formula & symmetry & system & method & remark & substitution energy [eV] \\
\hline
ScAgP₂S₆ & #163 & Hf substitutional on Sc, 1/4 substitution & r2SCAN+D3(BJ) & - & 1.86 \\
rock-salt manganous oxide & - & Au substitutional on Mn, 1/16 substitution & DFT (PBE) & not the ground state; doubtful & 2.09 \\
ordered Al₀.₂₅In₀.₇₅P & #215 & Ge substitutional on Al, 1/4 substitution & AM05 & doubtful: it includes the strain energy of another functional's geometry & 1.82 \\
β-gold monoselenide & - & Cl substitutional on Se, 1/18 substitution & MACE-MPA-0 (machine-learned potential) & doubtful: it includes the strain energy of another functional's geometry & 0.01 \\